Simulation summary

At the r²SCAN level, O interstitial in low-density amorphous InGaZnO₄ (5.53 g/cm³) (mean across sites) (remark: a learned potential made the glass; not checked against measurements, and a related check on crystals missed; the RPA puts such levels lower in energy) shows a trap depth E_c − E_t (0/-2) of 0.93 eV.